Simulation summary

Compound; Symmetry; Case; Theory; Theoretical minimum direct band gap [eV]
MgCd2HgS4; Pm; -2.4% [001] uniaxial strain; MS-PBEl; 1.428
GeSi2; Imm2; -; GLLB-SC; 1.450
CsAuICl; Cm; -; DD-RSH-CAM; 6.894
Rb2PdF3I; Amm2; -; DFT (PBEsol); 0.714
Si4S7O; P1; -; HSE06 hybrid DFT; 4.039
HgBe5S3Se3; P3m1; -; HSE06 hybrid DFT; 2.298
Na2HfCl4Br2; I4/m; -; DD-RSH-CAM; 6.722
GaSc2In2N5; C2/m; -; r2SCAN meta-GGA; 1.995
BaHfSb2O8; C2/m; -; HISS; 5.352
ScAlN2; P2/m; -; r2SCAN+rVV10; 1.150
K2CaCdSb2; P-4m2; -; HSE06 hybrid DFT; 1.325
Sr2Bi2O2S3; C2/m; -; HSE06 hybrid DFT; 2.168